Computed values

We ran DFT (PBEsol) on Al diffusion along the Σ3 (110) twist grain boundary in bcc Mo (remark: the same calculation in r2SCAN missed its lab check) and found that its Q ∥ [1-12] (incl. any defect formation) is 3.68 eV, its Q ∥ [1-1-1] (incl. any defect formation) is 3.48 eV, its minimum activation energy over directions, referenced to bulk diffusion is -0.79 eV and its activation energy in the easiest direction minus the bulk value, plus the segregation energy is -0.74 eV.
We ran DFT (PBEsol) on H diffusing along the (10-12)[1-210] STGB of hcp Ru (remark: the same calculation in r2SCAN missed its lab check) and found that its Q ∥ [1-210] (incl. any defect formation) is 0.33 eV, its Q ∥ [10-1-1] (incl. any defect formation) is 0.84 eV, its minimum activation energy over directions, referenced to bulk diffusion is -0.25 eV and its activation energy in the easiest direction minus the bulk value, plus the segregation energy is -0.36 eV.
When grain boundary diffusion of Cu along the Σ5 (310)[001] symmetric tilt grain boundary in fcc Rh is calculated with RPBE (remark: the same calculation in r2SCAN missed its lab check; may depend on the cell's width), the Q ∥ [001] (incl. any defect formation) is 1.87 eV, the Q ∥ [1-30] (incl. any defect formation) is 1.28 eV, the minimum activation energy over directions, referenced to bulk diffusion is -1.93 eV and the activation energy in the easiest direction minus the bulk value, plus the segregation energy is -2.08 eV.
When grain boundary diffusion of Bi along the Σ5 (210)[001] symmetric tilt grain boundary in fcc Cu is calculated with RPBE (remark: the same calculation in r2SCAN missed its lab check), the Q ∥ [001] (incl. any defect formation) is 1.44 eV and the Q ∥ [1-20] (incl. any defect formation) is 1.64 eV.
When F diffusion along the Σ7(321)[-111] STGB in fcc Ir is calculated with DFT (PBEsol) (remark: the same calculation in r2SCAN missed its lab check), the Q ∥ [-111] (incl. any defect formation) is 1.76 eV, the Q ∥ [1-45] (incl. any defect formation) is 2.48 eV, the minimum activation energy over directions, referenced to bulk diffusion is -1.51 eV and the activation energy in the easiest direction minus the bulk value, plus the segregation energy is -3.15 eV.